Simulation summary

Compound  Space group  Theory  Formation enthalpy [eV/atom]
Rh₅Al₂As  Pbam  r2SCAN meta-GGA  -0.7
K₂Cu₂OsO₆  R3̄m  r2SCAN+U  -1.3
Ag5Au6Sb  Immm  r2SCAN meta-GGA  0.0
MgGa₃Al  Cmce  r2SCAN meta-GGA  0.0
HfSn2  P6222  r2SCAN meta-GGA  -0.3
La₂Ru₃RhGe₄  P4̄m2  r2SCAN meta-GGA  -0.8
RbCdFeBr₅  C2/c  r2SCAN+U+rVV10  -1.2
Mn6GaC  R-3  r2SCAN meta-GGA  -0.1
HfCu4ZnAl2  R-3m  r2SCAN meta-GGA  -0.2
BaAu₂SiSe₃S  P1  r2SCAN+rVV10  -0.9
Sc₆Ir₅Cu  Immm  r2SCAN meta-GGA  -1.0
Ca4AsTe2Cl  P2/m  r2SCAN+rVV10  -1.9
ScCoGa₃  Pm3̄m  r2SCAN meta-GGA  -0.5
Ca₂PdAu₃Ga₄  P4̄m2  r2SCAN meta-GGA  -0.7
CoPdSi  P4/nmm  r2SCAN meta-GGA  -0.4
Sr₃IrGa₃  C2/m  r2SCAN meta-GGA  -0.5